TaCp(CO) adsorbed on N-terminated ε-TaN(10-11) by rev-vdW-DF2 -> C–O bond length in the adsorbate 1.36 Å
Ti(CH3CH(CH3)O)(NH) adsorbed on N/Ti-terminated TiN(100) by rev-vdW-DF2 -> C–O bond length in the adsorbate 1.42 Å, Ti–N bond length in the adsorbate 1.85 Å